With ωB97M-V//ωB97X-D3(BJ), we obtain for gaseous LaPhCl2 (name: dichloro(phenyl)lanthanum) a La 5d weight in the excess-electron MO of the rearranged anion of 43 %, a La 6s weight in the excess-electron MO of the rearranged anion of 41 %, a weight of the added electron's orbital outside the occupied free-atom shells after rearrangement of the anion of 14 % and a √⟨r²⟩ for the orbital holding the added electron in the rearranged anion of 2.4 Å.